Computed values

crystal  case  functional  remark  result
gas-phase reaction AlMeCl2(AsH3) → AlMeCl2 + AsH3  -  a collision-limit estimate on CCSD(T)//PBE0-D3(BJ)  not checked against measurements; at the collision or kT/h limit  upper-bound log10 k(p→∞) at 400 °C, with k in s⁻¹ 13.1
a free-standing (100) film of 6 cation layers cut from polar orthorhombic (Pca21) HfO2  polar axis c, with 1 × (3 O replaced by 2 N) on each face per 25 Å² cell  one-shot HSE06 on r2SCAN+rVV10 orbitals and geometries  not checked against measurements  surface energy (mean of both faces, relative to the crystal and free NH3 and H2O at 0 K) 5.14 J/m^2; E_rel w.r.t. bulk monoclinic P21/c, NH3(g) and H2O(g) at 0 K 1422.1 meV per cation; energy of the parent bulk crystal relative to the bulk monoclinic (P21/c) phase 71.9 meV per cation; reaction energy per 3 O replaced by 2 N in the bare film, consuming NH3 and releasing H2O (negative if favorable) 5.687 eV; shift in bulk-based ionization potential from the bare-slab value (averaged over both surfaces) -0.19 eV
(OH + H)/Si(100)-(2×1) (1 OH and 1 H per dimer, all OH on the same side of the row)  reaction OH* + BuSH → SBu* + H2O (BuSH = butanethiol), 1.18 nm² supercell  rev-vdW-DF2//r2SCAN+rVV10  r2SCAN+rVV10 missed its lab check on barriers  activation barrier relative to the adsorbed state 0.99 eV; ETS relative to the separated reactants 0.34 eV
bare Mo(110)  reaction C2H5S* → C2H4 + SH* at a full inhibitor layer of ethanethiol (bound by EtSH → C2H5S* + ½ H2; 5.9 per nm²), 1.54 nm² cell  optB88-vdW//r2SCAN+rVV10  r2SCAN+rVV10 missed its lab check on layers' densities and losses  ΔE‡ 1.32 eV; ΔE_rxn (adsorbed products) 1.04 eV; energy of reaction to the separated products 1.38 eV; desorption energy of the gaseous by-product 0.33 eV